Na3ErCl6 [P-3c1], element: Na, temperature: 600, vacancies: 2; PET-OMat corrected by r²SCAN, by classical dynamics; log10 of Na's tracer diffusion coefficient (or its upper limit) at 600 K with 2% of its sites empty, in dynamics under a potential corrected by DFT: -5.44 cm²/s; log10 of Na's ionic conductivity (or its upper limit) at 600 K with 2% of its sites empty, in dynamics under a potential corrected by DFT: -0.51 S/cm; activation energy of Na's diffusion with 2% of its sites empty, in dynamics under a potential corrected by DFT: 0.49 eV